Simulation summary

| Formula | Symmetry | Case | Functional | Result |
|---|---|---|---|---|
| Cu2Zn5BeAl2Se4S6 | C222 | As on Se's site | the study of a defect (r²SCAN, against HSE06's band edges, with one trapped carrier's self-interaction removed) | defect's formation energy in mid-gap, under the growth that favours it 0.54 eV |
| Na2YRu4P4 | No. 139 | - | DFT (r2SCAN) | shear modulus 58 GPa; Young's modulus 145 GPa |
| GdTiTaO6 | No. 33 | - | DFT (r2SCAN) | bulk modulus 191 GPa |
| SrCu2O2 | No. 141 | compare: mixture | LDA against the same mixture relaxed again | energy in LDA above the mixture of its competing phases 29 meV per atom |